According to PBEsol, chalcopyrite AlCuTe2 (at 1 GPa) has a volume of 26.4 Å³ per atom. At the HSE06 level, Al2Ir2NiPt in P4mm, #99 shows a volume of 13.2 Å³ per atom.